First-principles data

- Cu6TeS2Se3 (space group P3m1): GGA-PBEsol (remark: doubtful: the cell and its end members may not have kept one structure) energy of mixing ΔE_mix (reference states: Cu2SSe and Cu2TeSe, both in space group P3m1) 16.50 meV per atom